crystal & case & method & remark & energy of segregation from the most favorable bulk Mo site (negative for exothermic segregation) [eV] \\
\hline
interstitial O at the asymmetric 40.5° grain boundary (5 -14 3)/(-5 -13 6) (Σ23) in bcc Mo & site ranked 1 of 86 from the most stable by a learned potential, 0.66 solute atoms per nm² & PBEsol & not checked against measurements & -2.44 \\